DFT results

With GGA-PBE, we obtain for Te substituting for As (Te$_{\mathrm{As}}$) (next to 3 Al and 1 Ga) in trigonal Al$_{2}$Ga$_{2}$PAs$_{3}$ (P3m1) (16.7% Te doping) (remark: doubtful: the moment doesn't fit the electron count, so bands are partly filled on this k-mesh) a theoretical widest gap near the Fermi level of 0.320 eV and a theoretical gap between filled and empty levels of 0.000 eV.